First-principles data

Calculations on cobalt on the hafnium site (Co$_{\mathrm{Hf}}$) in m-HfO$_{2}$ (N↑ − N↓ equivalent to 3 μB at q = +2 and 2 μB at q = +1, higher-lying local minimum at q = +2) with HSE06 (remark: the same atoms are lower as another defect; the spin is unsure; from an extrapolated curve; such values missed their lab check) yield a relaxation energy (charge +2, from the geometry of charge +1) of 0.95 eV and a Huang Rhys factor (charge +2, from the geometry of charge +1) of 30.
With r2SCAN, we obtain for mercury on the silicon site (Hg$_{\mathrm{Si}}$) in α-quartz SiO$_{2}$ (space group P3$_{2}$21) (total magnetization (μB): 1 for q = +1, 0 for q = 0) (remark: it has rearranged away from the named sites; the same atoms are lower as another defect; from an extrapolated curve; such values missed their lab check) a relaxation energy (charge +1, from the geometry of charge 0) of 0.61 eV and a Huang Rhys factor (charge +1, from the geometry of charge 0) of 13.
Calculations on magnesium on the silicon site (Mg$_{\mathrm{Si}}$) in beta-Si$_{3}$N$_{4}$ (total magnetization (μB): 1 for q = -1, 0 for q = -2) with HSE06 (remark: such values missed their lab check) yield a relaxation energy (charge -1, from the geometry of charge -2) of 0.75 eV, a Huang Rhys factor (charge -1, from the geometry of charge -2) of 9.9, an effective phonon energy (charge -1, along the -1/-2 configuration coordinate) of 65 meV, a relaxation energy (charge -2, from the geometry of charge -1) of 0.92 eV, a Huang Rhys factor (charge -2, from the geometry of charge -1) of 11 and an effective phonon energy (charge -2, along the -1/-2 configuration coordinate) of 76 meV.